Calculations on the recoil ejection of Cu from the surface of initially bare Cu(111), then modified (added O: 6.1 per nm²) (kick along the outward normal to the Cu atom, which has 9 Cu-Cu and 1 Cu-O bonds to the surface and lies 1.13 Å below the highest atom, 0.66 nm² cell at 0 K, one trajectory after a recoil of 7.139 eV) with r2SCAN molecular dynamics yield a copper height increase Δh at 12.89 fs of 0.59 Å, a copper height increase Δh at 23.27 fs of 1.03 Å, a copper height increase Δh at 36.31 fs of 1.56 Å, a copper height increase Δh at 47.91 fs of 2.01 Å, a copper height increase Δh at 63.17 fs of 2.54 Å and a copper height increase Δh at 80.34 fs of 3.07 Å.